Calculations on FrPb2F5 (I4/mmm) with PET-MAD-S 1.6 (machine-learned potential) yield an E_f of -2.65 eV/atom.

Calculations on In2GaN2As (P3m1) with LDA yield an E_f of -0.18 eV/atom.

With optB88-vdW, we obtain for triclinic ZnCdAl2Cl8 (No. 1) (remark: doubtful: it includes the strain energy of another functional's geometry) an E_f of -1.53 eV/atom.

Calculations on trigonal SrCr2F6 (No. 162) with r2SCAN+rVV10 yield an E_f of -3.10 eV/atom.